Q: What does r²SCAN give for monoclinic ordered Rb0.5Li0.5F(110) in C2/c (LiF termination above RbF)?
A: The energy of occupied surface states above the valence band maximum is 0.82 eV and the azimuthally averaged tensile surface stress is 0.5 N/m.